Simulation summary

At the r2SCAN+rVV10 level, AuCoP (F$\bar{4}$3m, No. 216) shows an E$_{form}$ of 0.1 eV/atom.
At the vdW-DF3-opt1 level, Ag3Pd (Pm-3m) (on the lattice of Ag3Cu) shows a calculated band gap of 0.0 eV.